First-principles data

formula; space group; system; theory; remark; result
rhombohedral Al4 In1 N2 P3; R3m; -; HSE; -; "calculated widest gap in the density of states around EF 0.605 eV; calculated occupied-unoccupied gap 0.605 eV"
tetragonal Mn1 Na2 Se4 Sn1; I-4; -; PBEsol+DMFT; -; "largest screened d-shell local moment in the paramagnetic phase 4.783 μ_B; instantaneous d-shell moment (maximum over sites) 4.806 μ_B"
orthorhombic Ba2 Ca1 O12 Pb1 Ti4; Fmm2; -; HSE; -; average distance between Ca and its 11 nearest neighbours 2.748 Å
Au2GaTe3; Cc; (010) surface, 19.7 Å film; r²SCAN; -; calculated bandgap 0.00 eV
monoclinic Br6 Ca2 Hg1; C2/m; neutral bromine self-interstitial, 27-atom cell, from the pure elements; SOGGA; doubtful: it includes the strain energy of another functional's geometry; E_form 0.72 eV
(100) orthorhombic Hf1 O1 Ti2 surface; Cmmm; 11.4 Å film; GGA-PBEsol; -; work function 4.00 eV
tetragonal ordered Ba0.25Sr0.75S; P4/mmm; -; r²SCAN; -; hole eff. mass (directional harmonic avg.) 0.582 m₀
tetragonal Ir1 O1 Ti3; I4/mcm; iron substitutional on iridium, 1 in 8; SOGGA; -; density of states within about 0.4 eV of the Fermi energy 0.765 states/eV per atom
SrCuMnGe2; I-4m2; -; GGA-PBEsol; -; "C13 53.74 GPa; C33 119.2 GPa; C44 55.26 GPa; largest local spin magnetic moment μ_spin 3.179 μ_B; Voigt-Reuss-Hill Poisson ratio ν_VRH 0.240; polycrystalline longitudinal elastic wave velocity vl 4.664 km/s"
rhombohedral Cs1 F12 K1 Os2; R-3m; -; LDA; doubtful: it includes the strain energy of another functional's geometry; formation energy -2.49 eV atom⁻¹
(10-10) hexagonal As2 Co1 Mo1 surface; P6_3/mmc; 8.9 Å film; GGA-PBEsol; -; work function 4.81 eV
Nb1 Pd1; -; thin (100)-oriented layer, about 9 Å thick (on the ordered crystal's own axes), with Ta for the outermost Nb; v2-sregTM; -; density of states within about 0.2 eV of the Fermi energy 0.962 states/eV per atom